The band of the rock of CH3 bonded to C (mixed with the C-O stretch of O bonded to Al and C; the 2nd highest in wavenumber of 3 such; one mode per cell) at the reacting site after the step O-SiMe3* + AlMe2(OiPr) → O-AlMe(OiPr)* + SiMe4 (earlier: SiMe3(NMe2) binds at O-H and loses NMe2 as HNMe2) on α-cristobalite SiO2(101) with 4.9 single silanols per nm² (1.6 nm² cell) was studied in rev-vdW-DF2 (remark: such values missed their lab check in r2SCAN+rVV10; the product may have lower forms), where its harmonic wavenumber equals 1107 cm-1. Within DD-PBE0 on HSE06 geometries, the C(O)–Ti(Hf) center in ferroelectric orthorhombic hafnium(IV) oxide (charge +1, spin 1/2, on the O site with 3 Hf at a mean 2.10 Å, about C1 symmetry, nucleus: O with 3 Hf at 2.04 to 2.12 Å, 2.64 Å from the atom with the most spin) (remark: this charge is never the stable one; the electron may be partly the host's own) is found to have an isotropic ¹⁷O hyperfine coupling a of -11.3 MHz, an axial ¹⁷O hyperfine coupling b (A∥ = a + 2b) of -3.99 MHz, a quadrupole coupling eQVzz/h of ¹⁷O of 1.89 MHz and a net spin on the atom (in its Voronoi cell) of 0.026 electrons. Within DD-PBE0 on HSE06 geometries, the Ga(Al)–Va(O) center in theta-aluminum(III) oxide (charge -1, spin 1/2, on the Al site with 4 O at a mean 1.77 Å and the O site with 3 Al at a mean 1.79 Å, about C1 symmetry, nucleus: O with 4 Al at 1.79 to 2.03 Å, 2.03 Å from the atom with the most spin) is found to have an isotropic ¹⁷O hyperfine coupling a of -63.1 MHz, an axial ¹⁷O hyperfine coupling b (A∥ = a + 2b) of -5.65 MHz, a quadrupole coupling eQVzz/h of ¹⁷O of -1.30 MHz and a net spin on the atom (in its Voronoi cell) of 0.053 electrons.